Calculated properties

At the DFT (r2SCAN) level, a K substitutional on Sn complexed with H at an interstitial site in alpha-SnO (charge 0, C1 but nearly Cs symmetry, local vibrational mode: the 2nd highest of 3, a bend or wag of H across its bond to O) (remark: the structure may be metastable in r2SCAN) shows a H→D isotope shift of the defect's harmonic vibrational frequency of -296.4 1/cm and a harmonic H/D frequency ratio with the defect's H replaced by D of 1.404.
At the DFT (r2SCAN) level, a Ca substitutional on Hf complexed with a S substitutional on O in monoclinic HfO₂ (space group P2₁/c, #14) (charge +4, at a 3-fold site of O, C1 symmetry, local vibrational mode: the 3rd highest of 3) (remark: its lab check passed, but had no case like this; the structure may be metastable in r2SCAN; may lie within the host's longitudinal optical band) shows a harmonic frequency shift Δω for ³⁴S relative to ³²S at the defect's sulfur site of -7.8 1/cm.
According to DFT (r2SCAN), B on Ga's site next to Sn on Ga's site in wurtzite GaN (space group P63mc) (charge +1, C1 symmetry, local vibrational mode: the 7th highest of 7, in a phonon gap) (remark: its lab check passed, but had no case like this) has a change in harmonic wavenumber when the defect's boron-11 atom is replaced by boron-10 of 4.1 1/cm.